Computed values

At the r²SCAN+rVV10 level, the reaction benzotriazole → C6H5N3* (with its ring open) on bare TiN(100) slab (cell footprint 1.16 nm²) shows a q_Bader of the reacting Ti atom at the transition state of 1.93 e.